[r²SCAN+rVV10] bare Ta(110) slab, surface Ta atom (bonded to 10 Ta, and to Al of the adsorbate; level with the adsorbate-free surface's top heavy atom) beside reacted AlMe3 (split into C2H5Al (on Ta), H (on Ta) and CH3 (on Ta)), surface concentration Γ = 0.81 nm⁻² (remark: other products may be lower): min. Ta-Ta bond distance = 2.73 angstrom, max. Ta-Ta bond distance = 3.38 angstrom, tantalum–aluminum bond distance to the adsorbate = 2.69 angstrom